tetragonal Ni3Fe2MgSb3 (I-4m2, #119)
functional: r2SCAN meta-GGA
shear modulus of elasticity: 53 GPa
modulus of elasticity: 137 GPa

orthorhombic Fe3Mn5C4 (Amm2, #38)
functional: r2SCAN meta-GGA
shear modulus of elasticity: 106 GPa
modulus of elasticity: 239 GPa

anti-CdCl2-type cesium oxide (R-3m, #166)
functional: r2SCAN meta-GGA
shear modulus of elasticity: 4 GPa
modulus of elasticity: 11 GPa

monoclinic Cr2SeSI2 (P2_1/m, #11)
functional: r2SCAN+rVV10
shear modulus of elasticity: 21 GPa
modulus of elasticity: 51 GPa

cubic BiLiSe2 (Fd-3m, #227)
functional: r2SCAN+rVV10
shear modulus of elasticity: 26 GPa
modulus of elasticity: 64 GPa

Co3GaGe3 (P-1)
functional: r2SCAN meta-GGA
shear modulus of elasticity: 76 GPa
modulus of elasticity: 193 GPa

orthorhombic FeNbB2 (Pnma, #62)
functional: r2SCAN meta-GGA
shear modulus of elasticity: 187 GPa
modulus of elasticity: 451 GPa

tetragonal AlV5Ti2 (P4/mmm, #123)
functional: r2SCAN meta-GGA
shear modulus of elasticity: 77 GPa
modulus of elasticity: 194 GPa

tetragonal VTi7Sr8N16 (P4mm, #99)
functional: r2SCAN meta-GGA
shear modulus of elasticity: 56 GPa
modulus of elasticity: 147 GPa

tetragonal indium monotelluride
functional: r2SCAN+rVV10
shear modulus of elasticity: 16 GPa
modulus of elasticity: 39 GPa

Nb8Fe15Ru (R-3m)
functional: r2SCAN meta-GGA
shear modulus of elasticity: 88 GPa
modulus of elasticity: 226 GPa

anti-CdI2-type dititanium oxide (P-3m1, #164)
functional: r2SCAN meta-GGA
shear modulus of elasticity: 121 GPa
modulus of elasticity: 301 GPa